Calculated properties

Compound	Space group	System	Functional	Remark	Result
BiIn	-	(100)-oriented film, about 12 Å thick, with antimony in place of the outermost bismuth	PBE	doubtful	density of states within about 0.2 eV of the Fermi energy 0.447 states/eV per atom
FeMoSi2	P2_1	(001) slab, thickness t = 9.4 Å	PBEsol	-	work function φ 3.9 eV